DFT results

Ca2WO5 in P21/c, electrons by r²SCAN with spin–orbit coupling → Seebeck coefficient at 600 K (doping 1e+18 per cm³) -775 μV/K, Seebeck coefficient at 600 K (doping 1e+19 per cm³) -576 μV/K, Seebeck coefficient at 600 K (doping 1e+20 per cm³) -379 μV/K, Seebeck coefficient at 600 K (doping 1e+21 per cm³) -185 μV/K
TlDyS2 in R-3m, mobile holes (h⁺) by r²SCAN with spin–orbit coupling → Seebeck coefficient at 600 K (doping 1e+18 per cm³) 467 μV/K, Seebeck coefficient at 600 K (doping 1e+19 per cm³) 273 μV/K, Seebeck coefficient at 600 K (doping 1e+20 per cm³) 109 μV/K
germanium(II) sulfide (GeS) in P4/nmm, mobile holes (h⁺) by HSE06 with spin–orbit coupling → Seebeck coefficient at 600 K (doping 1e+18 per cm³) 539 μV/K, Seebeck coefficient at 600 K (doping 1e+19 per cm³) 346 μV/K, Seebeck coefficient at 600 K (doping 1e+20 per cm³) 184 μV/K, Seebeck coefficient at 600 K (doping 1e+21 per cm³) 81 μV/K
theta-Al2O3 in C2/m, holes by r²SCAN with spin–orbit coupling → Seebeck coefficient at 600 K (doping 1e+18 per cm³) 747 μV/K, Seebeck coefficient at 600 K (doping 1e+19 per cm³) 549 μV/K, Seebeck coefficient at 600 K (doping 1e+20 per cm³) 352 μV/K, Seebeck coefficient at 600 K (doping 1e+21 per cm³) 163 μV/K
SrCaS2 in R-3m, mobile holes (h⁺) by r²SCAN with spin–orbit coupling → Seebeck coefficient at 600 K (doping 1e+18 per cm³) 652 μV/K, Seebeck coefficient at 600 K (doping 1e+19 per cm³) 455 μV/K, Seebeck coefficient at 600 K (doping 1e+20 per cm³) 266 μV/K, Seebeck coefficient at 600 K (doping 1e+21 per cm³) 115 μV/K
zinc carbodiimide (ZnCN2) in R-3m, negative charge carriers (e⁻) by r²SCAN with spin–orbit coupling → Seebeck coefficient at 600 K (doping 1e+18 per cm³) -631 μV/K, Seebeck coefficient at 600 K (doping 1e+19 per cm³) -434 μV/K, Seebeck coefficient at 600 K (doping 1e+20 per cm³) -241 μV/K, Seebeck coefficient at 600 K (doping 1e+21 per cm³) -85 μV/K
Pd2GeO6 in C2/m, negative charge carriers (e⁻) by r²SCAN with spin–orbit coupling → Seebeck coefficient at 600 K (doping 1e+18 per cm³) -637 μV/K, Seebeck coefficient at 600 K (doping 1e+19 per cm³) -440 μV/K, Seebeck coefficient at 600 K (doping 1e+20 per cm³) -256 μV/K, Seebeck coefficient at 600 K (doping 1e+21 per cm³) -127 μV/K
Bi6TiO8(PO4)2 in C2, mobile holes (h⁺) by r²SCAN with spin–orbit coupling (remark: The holes are so heavy that they may hop rather than move in bands, which the calculation assumes) → Seebeck coefficient at 600 K (doping 1e+18 per cm³) 810 μV/K, Seebeck coefficient at 600 K (doping 1e+19 per cm³) 612 μV/K, Seebeck coefficient at 600 K (doping 1e+20 per cm³) 413 μV/K, Seebeck coefficient at 600 K (doping 1e+21 per cm³) 215 μV/K
high cristobalite (silicon dioxide), mobile holes (h⁺) by r²SCAN with spin–orbit coupling → Seebeck coefficient at 600 K (doping 1e+18 per cm³) 816 μV/K, Seebeck coefficient at 600 K (doping 1e+19 per cm³) 618 μV/K, Seebeck coefficient at 600 K (doping 1e+20 per cm³) 419 μV/K, Seebeck coefficient at 600 K (doping 1e+21 per cm³) 221 μV/K
BeZnSn2As4 in I-4, electrons by HSE06 with spin–orbit coupling → Seebeck coefficient at 600 K (doping 1e+18 per cm³) -465 μV/K, Seebeck coefficient at 600 K (doping 1e+19 per cm³) -283 μV/K, Seebeck coefficient at 600 K (doping 1e+20 per cm³) -147 μV/K, Seebeck coefficient at 600 K (doping 1e+21 per cm³) -87 μV/K
Al8C3N4 in R-3m, negative charge carriers (e⁻) by r²SCAN with spin–orbit coupling (remark: The undoped crystal's own electrons and holes change the coefficient by 10 μV/K or more up to 10²¹ per cm³ at 300 K, up to 10²¹ at 600 K and up to 10²¹ at 900 K, and the second set's often at heavier doping and lower temperature too. Those values hang on the overlap, and on giving electrons and holes the same relaxation time. r2SCAN can close a real gap. HSE06 gives these bands no gap) → Seebeck coefficient at 600 K (doping 1e+18 per cm³) -1 μV/K, Seebeck coefficient at 600 K (doping 1e+19 per cm³) -1 μV/K, Seebeck coefficient at 600 K (doping 1e+20 per cm³) -1 μV/K, Seebeck coefficient at 600 K (doping 1e+21 per cm³) -3 μV/K
petedunnite (CaZnSi2O6), negative charge carriers (e⁻) by HSE06 with spin–orbit coupling → Seebeck coefficient at 600 K (doping 1e+18 per cm³) -470 μV/K, Seebeck coefficient at 600 K (doping 1e+19 per cm³) -275 μV/K, Seebeck coefficient at 600 K (doping 1e+20 per cm³) -107 μV/K